DFT results

- N on O's site near the interface of SiO2 on Si(001), 0.5 Å into the amorphous SiO2 from interface 2, at a site bonded to 2 Si, Fermi level at the VBM of Si, against N2 molecules and O2 molecules: r2SCAN (remark: one site in one model; includes a wider rearrangement of the stack; not checked against measurements) defect formation energy in charge state +1 5.59 eV
- MoI* on Si-terminated Mo3Si(110) precovered with 11.8 Si*/nm², in-plane cell area 1.35 nm²: r²SCAN+rVV10//rev-vdW-DF2 (remark: the same calculation in rev-vdW-DF2 missed its lab check on clean surfaces; the surface itself rearranges) formation energy with Mo(s), HI(g) and H2(g) as reference states -1.51 eV, adsorption energy difference from the bare surface (positive if weaker) -0.49 eV
- atomic H adsorbed on Al/Ni-terminated NiAl(110) precovered with 3.2 PF3 per nm², in-plane cell area 0.94 nm²: optB88-vdW//rev-vdW-DF2 (remark: the same calculation in rev-vdW-DF2 missed its lab check on clean surfaces) E_f [reference species: H2(g)] -0.26 eV, adsorption energy difference from the bare surface (positive if weaker) -0.01 eV
- CH3C(O)CHC(CH2)O adsorbate on Ni2Al3(10-11), Al-terminated: optB88-vdW//rev-vdW-DF2 (remark: the same calculation in rev-vdW-DF2 missed its lab check) ΔE_form with CH4, H2O and H2 gases as the energy reference 1.56 eV
- CNH2 on the Al/Ru-terminated (110) surface of RuAl: RPBE//rev-vdW-DF2 (remark: the same calculation in rev-vdW-DF2 missed its lab check) ΔE_form with CH4, NH3 and H2 gases as the energy reference 1.21 eV
- CH3CNCH on the Co/Si-terminated (110) surface of CoSi2: r²SCAN+rVV10//rev-vdW-DF2 (remark: the same calculation in rev-vdW-DF2 missed its lab check) ΔE_form with CH4, NH3 and H2 gases as the energy reference 3.45 eV
- NH on the Al-terminated (110) surface of D0₂₃ ZrAl3: r²SCAN+rVV10//rev-vdW-DF2 (remark: the same calculation in rev-vdW-DF2 missed its lab check) formation energy with NH3(g) and H2(g) as reference states -1.08 eV
- CCHCHC(ads) on Rh(100): r²SCAN+rVV10//rev-vdW-DF2 (remark: the same calculation in rev-vdW-DF2 missed its lab check) formation energy with CH4(g) and H2(g) as reference states 3.82 eV
- TaI* on Si-terminated TaSi2(10-12) precovered with 15.7 Si*/nm², in-plane cell area 1.53 nm²: optB88-vdW//rev-vdW-DF2 (remark: the same calculation in rev-vdW-DF2 missed its lab check on clean surfaces; the surface itself rearranges; the layer rearranges into a lower form than its reference; the layer is metastable) formation energy with Ta(s), HI(g) and H2(g) as reference states -2.09 eV, adsorption energy difference from the bare surface (positive if weaker) -0.35 eV
- V_Ge near the HfO2/Ge(001) interface, 0.5 Å into the Ge from interface 1, the upper (001) face of Ge against HfO2, at a site bonded to 2 Ge + 2 O, Fermi level at the VBM of Ge, against Ge: r2SCAN (remark: one site in one model; includes a wider rearrangement of the stack; not checked against measurements) defect formation energy in charge state 0 0.13 eV, defect formation energy in charge state -1 0.33 eV
- vacancy on the Si site near the interface of HfO2/SiO2 on Si0.75Ge0.25(001) pseudomorphic to Si, 7.3 Å into the Si0.75Ge0.25 from interface 4, the lower (001) face of Si0.75Ge0.25 against SiO2, at a site bonded to 1 Ge + 3 Si, Fermi level at the VBM of Si0.75Ge0.25, against Si: HISS (remark: one site in one model; a nearby site is lower; a lower state of another sort isn't counted; includes a wider rearrangement of the stack; not checked against measurements) defect formation energy in charge state 0 4.10 eV
- O vacancy close to the Ge(111)/GeO2 interface, 4.7 Å deep in amorphous GeO2 measured from interface 1, site bonded to 2 Ge atoms, Fermi level at the VBM of Ge, O2 molecules as reservoir: r2SCAN (remark: one site in one model; not checked against measurements) defect formation energy in charge state +2 5.28 eV, defect formation energy in charge state +1 4.87 eV, defect formation energy in charge state 0 3.10 eV
- SiH3SiH2* on F-precovered Ru(0001), 11.8 F nm⁻², in-plane cell area 1.02 nm²: r²SCAN+rVV10//rev-vdW-DF2 (remark: the same calculation in rev-vdW-DF2 missed its lab check on clean surfaces; an adsorbed state may be short-lived) formation energy with SiH4(g) and H2(g) as reference states -1.54 eV
- Cu(CH3) adsorbed on Al/Cu-terminated η2-CuAl(001) (axes b < c < a): r²SCAN+rVV10//rev-vdW-DF2 (remark: the same calculation in rev-vdW-DF2 missed its lab check) formation energy with Cu(s), CH4(g) and H2(g) as reference states 0.56 eV
- Si-terminated HfSi(210) slab with SiF3 adsorbed (bulk axes b < c < a): RPBE//rev-vdW-DF2 (remark: the same calculation in rev-vdW-DF2 missed its lab check) ΔE_form with HF, SiH4 and H2 gases as the energy reference -3.72 eV
- a Ge vacancy near the interface of SiO2 on Si0.5Ge0.5(001) strained to Si, 3.3 Å into the Si0.5Ge0.5 from interface 2, at a site bonded to 2 Ge + 2 Si, Fermi level at the VBM of Si0.5Ge0.5, against Ge: r2SCAN (remark: one site in one model; not checked against measurements) defect formation energy in charge state 0 3.47 eV
- V_Se near the a-Al2O3/1L-WSe2 interface, 1.5 Å into the monolayer WSe2 from interface 2, at a site bonded to 3 W, Fermi level at the VBM of monolayer WSe2, against trigonal Se: HISS (remark: one site in one model; not checked against measurements) defect formation energy in charge state 0 3.23 eV, defect formation energy in charge state -1 4.32 eV
- interstitial hydrogen near the interface between SiO2 and Ge(001), 5.6 Å into the amorphous SiO2 from interface 2, bonded to 1 O at charge +1, bonded to 1 Si at charge -1, Fermi level at the VBM of Ge, against H2 molecules: HISS (remark: one site in one model; its depth differs with its charge; not checked against measurements) defect formation energy in charge state +1 0.30 eV
- SiHCH3 on a NiSi(010) surface terminated by both Ni and Si atoms (indexed with b < a < c): RPBE//rev-vdW-DF2 (remark: the same calculation in rev-vdW-DF2 missed its lab check; some starts fell apart, so it may be short-lived) ΔE_form with CH4, SiH4 and H2 gases as the energy reference -0.45 eV
- indium on the hafnium site near the interface of a-HfO2 on a-InGaZnO4, located 5.7 Å from interface 1 within amorphous HfO2, 7 O nearest neighbours, E_F at VBM(a-InGaZnO4), μ referenced to tetragonal In, hcp Hf: HSE06 (remark: one site in one model; not converged with the cell's size; a hybrid's energy for a metal is a doubtful reference; not checked against measurements) defect formation energy in charge state +1 5.47 eV
- As vacancy in the interfacial region of pseudomorphic Al0.25Ga0.75As on GaAs(001), 5.0 Å into the Al0.25Ga0.75As from interface 1, at a site bonded to 1 Al + 3 Ga, Fermi level at the VBM of GaAs, against grey As: r2SCAN (remark: one site in one model; includes a wider rearrangement of the stack; not checked against measurements) defect formation energy in charge state 0 3.82 eV, defect formation energy in charge state -1 4.25 eV
- Ga_Si near the Si3N4/Al0.25Ga0.75N heterointerface on the polar faces, 5.0 Å into the amorphous Si3N4 from interface 2, the N face, (000-1), of Al0.25Ga0.75N against Si3N4, at a site bonded to 4 N, Fermi level at the VBM of Al0.25Ga0.75N, against α-Ga and Si: HSE06 (remark: one site in one model; a hybrid's energy for a metal is a doubtful reference; not checked against measurements) defect formation energy in charge state 0 2.06 eV, defect formation energy in charge state -1 4.39 eV
- HCO adsorbed on Mo(321) precovered with 2.4 (Cp) per nm², 1.67 nm² cell: optB88-vdW//rev-vdW-DF2 (remark: the same calculation in rev-vdW-DF2 missed its lab check on clean surfaces; the layer rearranges into a lower form than its reference) ΔE_form with CH4, H2O and H2 gases as the energy reference 0.26 eV
- Si vacancy near the SiO2/Si0.75Ge0.25(110) interface (Si0.75Ge0.25 strained to Si), 8.7 Å into the Si0.75Ge0.25 from interface 1, at a site bonded to 4 Si, Fermi level at the VBM of Si0.75Ge0.25, against Si: HISS (remark: one site in one model; a nearby site is lower; a lower state of another sort isn't counted; not converged with the cell's size; not checked against measurements) defect formation energy in charge state +1 4.55 eV
- self-trapped holes (a peroxide at charge +2) in amorphous In-Ga oxide (In:Ga = 1:5), within a few Å of a VBM O site (initial bond lengths: O–Ga 1.85 and 1.90 Å, O–In 2.23 Å), E_F = E_CBM, vs. pristine film: HSE06 (remark: a learned potential made the glass; not checked against measurements, and a related check on crystals missed; a single hole may be bound too weakly; one site in one model) formation energy in charge state +1 2.56 eV
- substitutional N on the O site in amorphous Ga-Zn-O (Ga:Zn = 1:1), mean over sites, E_F = E_c, versus ½N2 and ½O2: HISS (remark: a learned potential made the glass; not checked against measurements, and a related check on crystals missed; a single hole may be bound too weakly) formation energy in charge state 0 4.71 eV
- extra H atom at an interstitial site near the amorphous La2O3/amorphous SiO2 interface, d = 5.3 Å from interface 2 into a-La2O3, bonding: 1 O (q = +1), 3 La (q = -1), E_F = VBM of a-La2O3, reference: molecular H2: r2SCAN (remark: one site in one model; not converged with the cell's size; not checked against measurements) defect formation energy in charge state -1 2.44 eV
- SiH3SiHSiH3 on CH3-precovered (4.8 nm⁻²) Si-terminated tetragonal WSi2(112), in-plane cell area 1.24 nm²: rev-vdW-DF2 (remark: this method missed its lab check on clean surfaces; the layer rearranges into a higher form than its reference, and a lower one may exist) formation energy with SiH4(g) and H2(g) as reference states 0.22 eV, adsorption energy difference from the bare surface (positive if weaker) 1.35 eV
- O-vacancy defect near the interface between Al2O3 and In0.5Ga0.5As(110), 1.8 Å into the amorphous Al2O3 from interface 2, the lower (110) face of In0.5Ga0.5As against Al2O3, at a site bonded to 3 Al, Fermi level at the VBM of In0.5Ga0.5As, against O2 molecules: HISS (remark: one site in one model; not checked against measurements) defect formation energy in charge state 0 6.79 eV
- oxygen vacancy (V_O) in the vicinity of the β-Ga2O3(-201)/amorphous SiO2 interface, 1.2 Å into the β-Ga2O3 from interface 2, at a site bonded to 3 Ga + 1 Si, Fermi level at the VBM of β-Ga2O3, against O2 molecules: HISS (remark: one site in one model; not checked against measurements) defect formation energy in charge state +1 2.74 eV, defect formation energy in charge state 0 6.32 eV
- interstitial C near the interface of Al2O3 on 4H-SiC(0001), 0.5 Å into the amorphous Al2O3 from interface 2, the C face, (000-1), of 4H-SiC against Al2O3, bonded to 1 C + 3 Si at charge +2, bonded to 2 Al + 1 C + 1 Si at charge -4, Fermi level at the VBM of 4H-SiC, against graphite: r2SCAN (remark: one site in one model; includes a wider rearrangement of the stack; not checked against measurements) defect formation energy in charge state 0 1.80 eV
- adsorbed Ni atom on the Si-terminated NiSi2(111) surface precovered with 5.2 Cl atoms/nm², in-plane cell area 1.15 nm²: rev-vdW-DF2 (remark: this method missed its lab check on clean surfaces) E_f vs. bulk Ni -0.49 eV, adsorption energy difference from the bare surface (positive if weaker) -0.21 eV